Computed values

Task: estimate the harmonic transition-state theory on rev-vdW-DF2 result for the reaction HCO* → CO* + H* on Ru(0001) (remark: this method missed its lab check on barriers; no saddle, as the path falls straight to the products).
Answer: log₁₀ of the forward rate constant k_f (s⁻¹) at 200 °C 13.0, log₁₀ of the forward rate constant k_f (s⁻¹) at 300 °C 13.1, log₁₀ of the forward rate constant k_f (s⁻¹) at 400 °C 13.1 and log10(k_rev/s⁻¹) at 300 °C, per site at unit coverages 2.3

Q: What does harmonic transition-state theory on r2SCAN+rVV10//rev-vdW-DF2 give for Mo(CH2CHCH2)(CO)2* dissociation into Mo(CO)2* and CH2CHCH2* on Mo(321) (remark: the same calculation in rev-vdW-DF2 missed its lab check on barriers; the barrier may be far too high, as the path may not begin at the reactant's lowest pose; DFT didn't follow the whole path)?
A: The log₁₀ of the forward rate constant k_f (s⁻¹) at 200 °C is 2.3, the log₁₀ of the forward rate constant k_f (s⁻¹) at 300 °C is 4.1, the log₁₀ of the forward rate constant k_f (s⁻¹) at 400 °C is 5.4 and the log10(k_rev/s⁻¹) at 300 °C, per site at unit coverages is 2.3.

Q: What does harmonic transition-state theory on optB88-vdW//rev-vdW-DF2 give for the loss of one H atom from adsorbed CHC(CF3)O to the Rh(211) surface, leaving CC(CF3)O* and H* (remark: the same calculation in rev-vdW-DF2 missed its lab check on barriers)?
A: The log₁₀ of the forward rate constant k_f (s⁻¹) at 200 °C is 12.1, the log₁₀ of the forward rate constant k_f (s⁻¹) at 300 °C is 12.3, the log₁₀ of the forward rate constant k_f (s⁻¹) at 400 °C is 12.4 and the log10(k_rev/s⁻¹) at 300 °C, per site at unit coverages is 6.5.

Q: What does harmonic transition-state theory on r2SCAN+rVV10//rev-vdW-DF2 give for dissociation of adsorbed SiH3N(CH3)2 into SiH2N(CH3)2* and H* on Si-terminated Mo5Si3(110) (remark: the same calculation in rev-vdW-DF2 missed its lab check on barriers; no saddle was found on the path)?
A: The log₁₀ of the forward rate constant k_f (s⁻¹) at 200 °C is 13.0, the log₁₀ of the forward rate constant k_f (s⁻¹) at 300 °C is 13.0, the log₁₀ of the forward rate constant k_f (s⁻¹) at 400 °C is 13.1, the log10(k_rev/s⁻¹) at 300 °C, per site at unit coverages is 7.1 and the log10 of the probability of reaction per surface impingement from the gas at 300 °C is 0.0.